Cu7In (Fm-3m), neutral In vacancy, 32-atom cell
functional: vdW-DF2
density of states within about 0.4 eV of the Fermi level: 0.326 states/eV per atom

Mn2Fe2Ni3 (I4mm, no. 107), Cu on the Ni site (next to 4 Mn and 8 Ni), 6.67% Cu-doped
functional: PBEsol
remark: doubtful
density of states within about 0.4 eV of the Fermi level: 1.181 states/eV per atom
spin polarisation near the Fermi level: 6.85 %
net spin moment of the cell: 24.01 μB
largest spin moment on one atom: 2.472 μB

Ba2YHfO6 (Fm-3m), neutral O vacancy, 40-atom cell
functional: HSE06
density of states within about 0.4 eV of the Fermi level: 0.496 states/eV per atom

MgCo3O6 (C2/m, no. 12), Ni on the Co site (site 1 of 2), 1-in-9 replacement
functional: r2SCAN+rVV10
density of states within about 0.4 eV of the Fermi level: 0.472 states/eV per atom
spin polarisation near the Fermi level: -49.40 %
net spin moment of the cell: 2 μB
largest spin moment on one atom: 0.292 μB

TaIrSi (Pnma, no. 62), Mo on the Ta site, 1-in-8 replacement
functional: TM
density of states within about 0.4 eV of the Fermi level: 0.366 states/eV per atom

NpH2 (Fm-3m, no. 225)
functional: HSE06
remark: not the ground state
density of states within about 0.4 eV of the Fermi level: 0.418 states/eV per atom
spin polarisation near the Fermi level: 58.19 %
largest spin moment on one atom: 2.826 μB

HfWTi2C4 (R-3m, no. 166), P on the C site (next to 3 Hf and 3 Ti), 1-in-16 replacement
functional: PBEsol
remark: doubtful: the cells may differ in a second way, such as a distortion that only some of them made, so their differences needn't come from the stated change
density of states within about 0.4 eV of the Fermi level: 0.248 states/eV per atom

Hf5TaC4N2 (P-3m1), neutral N vacancy, 36-atom cell
functional: PBEsol
density of states within about 0.4 eV of the Fermi level: 0.189 states/eV per atom

Au12Ge (Im-3, no. 204), Ga on the Au site, 1-in-24 replacement
functional: r²SCAN
density of states within about 0.4 eV of the Fermi level: 0.308 states/eV per atom

Rh8CoNi (P2/m)
functional: LDA
density of states within about 0.4 eV of the Fermi level: 1.409 states/eV per atom
spin polarisation near the Fermi level: -7.39 %
largest spin moment on one atom: 1.612 μB

YNi3Si2 (P63/mmc, no. 194)
functional: PBEsol
density of states within about 0.4 eV of the Fermi level: 0.583 states/eV per atom

PdNi7Ge4 (Pm, no. 6)
functional: r2SCAN+rVV10
density of states within about 0.4 eV of the Fermi level: 0.433 states/eV per atom

MoCuAl4 (P4/mmm, no. 123), vanadium on the Mo site, 1-in-4 replacement
functional: PBEsol
density of states within about 0.4 eV of the Fermi level: 0.530 states/eV per atom
spin polarisation near the Fermi level: 1.59 %
largest spin moment on one atom: 0.371 μB

Sr3In11 (C2/m, no. 12), La on the Sr site (12-fold site), 1-in-6 replacement
functional: HSE06
density of states within about 0.4 eV of the Fermi level: 0.329 states/eV per atom

C16 Al2Cu, Ti on the Cu site, 25% Ti-doped
functional: PBEsol
density of states within about 0.4 eV of the Fermi level: 0.444 states/eV per atom

InAu2Sb (Pm), Cd substituting for In, 1 in 8
functional: PBEsol
density of states within about 0.4 eV of the Fermi level: 0.380 states/eV per atom

Mg2Hf2Pt3 (R3m, no. 160), Cd on the Mg site (13-fold site), 1-in-8 replacement
functional: r2SCAN-L
density of states within about 0.4 eV of the Fermi level: 0.396 states/eV per atom

LaPt2Zn2 (P2/m), Mg substituting for Zn, 1 in 12
functional: r²SCAN
density of states within about 0.4 eV of the Fermi level: 0.453 states/eV per atom

ZrNbCu2Si4 (P4mm, no. 99), Ti on the Zr site, 1-in-4 replacement
functional: r²SCAN
density of states within about 0.4 eV of the Fermi level: 0.211 states/eV per atom

SnPtSe4 (P-3m1, no. 164), neutral Se vacancy (site 1 of 4), supercell of 48 atoms
functional: rVV10
density of states within about 0.4 eV of the Fermi level: 0.258 states/eV per atom

TaNb4VC3 (P3m1, no. 156), Si on the C site (next to 3 Nb and 3 V), 1-in-12 replacement
functional: r²SCAN
density of states within about 0.4 eV of the Fermi level: 0.471 states/eV per atom

Y2Sc3 (I4/mmm, no. 139), W on the Sc site (next to 8 Sc and 4 Y), 1-in-15 replacement
functional: LDA
density of states within about 0.4 eV of the Fermi level: 1.644 states/eV per atom

La2Zn2AlIn (Cm, no. 8)
functional: PBEsol
density of states within about 0.4 eV of the Fermi level: 0.633 states/eV per atom
shear modulus (Hill average): 38.44 GPa
Young's modulus (Hill average): 94.62 GPa
energy of mixing from LaZnAl and LaZnIn in the C2/m structure: 4.677 meV/atom
Poisson's ratio (Hill average): 0.231
longitudinal speed of sound in a polycrystal: 4.100 km/s

A15 Ti3Au
functional: optPBE-vdW
density of states within about 0.4 eV of the Fermi level: 1.160 states/eV per atom

Cu2ZnO4 (R3m, no. 160), neutral O vacancy (site 2 of 4), supercell of 28 atoms
functional: r²SCAN
density of states within about 0.4 eV of the Fermi level: 0.568 states/eV per atom

La2CoAl8 (Cmmm, no. 65)
functional: LDA
density of states within about 0.4 eV of the Fermi level: 0.366 states/eV per atom

PtIn6 (P4/mmm, no. 123)
functional: PBEsol
density of states within about 0.4 eV of the Fermi level: 0.467 states/eV per atom

VCo2Si3 (R3m), Ni substituting for Co (next to 7 Si and 1 V), 1 in 8
functional: MS1
density of states within about 0.4 eV of the Fermi level: 0.379 states/eV per atom

SrTa2Nb2O6 (P4/mmm, no. 123)
functional: HSE06
density of states within about 0.4 eV of the Fermi level: 0.140 states/eV per atom

Sr3Mg4La (P4/mmm)
functional: r2SCAN-L
density of states within about 0.4 eV of the Fermi level: 0.947 states/eV per atom

Ta3Ru (P4/mmm, no. 123)
functional: HSE06
density of states within about 0.4 eV of the Fermi level: 0.320 states/eV per atom

Ta3MoS6Se2 (Imm2)
functional: HSE06+D3(BJ)
density of states within about 0.4 eV of the Fermi level: 0.408 states/eV per atom